Task: estimate the r2SCAN ΔSCF on r2SCAN+rVV10 geometries result for an O atom (bonded to Mo; accepting an H bond from O; one of 2 alike) of intact adsorbed MoO2Cl2 on hydroxylated MgO(111) surface with 13.1 bridging OH groups per nm² (coverage 1.09 per nm²) (remark: not checked against measurements; a bond of the surface opens; less sure, as electrons probably drifted into a level that the hole pulls down).
Answer: O 1s binding energy shift relative to O bonded to Mo in gas-phase MoO₂Cl₂ -4.10 eV and electronic relaxation part of the oxygen 1s XPS shift, referenced to O attached to Mo in MoO₂Cl₂ vapour -1.30 eV

Q: What does binary-encounter-Bethe (BEB) theory on G0W0 levels//ωB97X-D3(BJ) give for gaseous SnCl2(OMe2) (name: dichloro(dimethyl ether)tin) (remark: not checked against measurements)?
A: The total EI cross section (70 eV) is 19.2 Å², the total EI cross section (100 eV) is 18.3 Å², the total EI cross section (200 eV) is 14.1 Å², the total EI cross section (500 eV) is 8.10 Å² and the total EI cross section (1000 eV) is 4.87 Å².